Simulation summary

| compound | space group | case | method | remark | result |
|---|---|---|---|---|---|
| fully H-covered Si(110) (one terminal H per top Si) | - | C atom (in CHF2; bonded to H and 2 F, and to Si of the surface) of reacted CF2 (turned into CHF2 (with H from the slab, on Si)), surface coverage 0.80 nm⁻² | r2SCAN+rVV10 | other products may be lower | carbon–hydrogen bond length 1.09 Å; carbon–fluorine bond length 1.38 Å; adsorbate–surface C–Si bond length 1.96 Å; height relative to the topmost heavy atom of the surface before adsorption 1.6 Å |
| hydrogenated amorphous silicon nitride (a-SiN:H, 20 at.% H, Si44N62H26 supercell) | - | one N2 molecule, single-cell bottleneck, ring: 6 Si + 6 N, centre to nearest atom of unperturbed glass: 1.52 Å, shortest contact: N–H 2.03 Å | r2SCAN+rVV10 | the glass is a bond-switching model; for the intact gas, which may also react with the glass | hop distance over the barrier 5.5 Å; maximum host-atom displacement between the endpoints of the migration step 1.4 Å; migration energy E_m for that individual jump from its shallower side, computed with coarser settings 2.34 eV; energy barrier for that single jump from its lower-energy side at coarser settings 2.94 eV |
| sinoite (disilicon dinitride oxide) | - | titanium atom occupying a silicon lattice site, charge -2, spin 1, about C1 symmetry, nucleus: N with 2 Si at 1.64 Å and 1 Ti at 2.08 Å, 2.08 Å from the atom with the most spin | HSE | this charge is never the stable one; the ground state is unsure | principal component of A(¹⁴N) with the smallest absolute value -3.76 MHz; intermediate-magnitude principal value of the ¹⁴N hyperfine tensor -4.42 MHz; principal ¹⁴N hyperfine coupling constant of largest magnitude -4.59 MHz; core-polarization contribution to the ¹⁴N isotropic hyperfine coupling constant 0.02 MHz |
| alpha-gallium oxide | R-3c | arsenic atom occupying a gallium lattice site, zero net charge | HSE06 (partly with r2SCAN force constants) + T-matrix | not checked against measurements | phonon frequency at the scattering resonance 2.4 THz |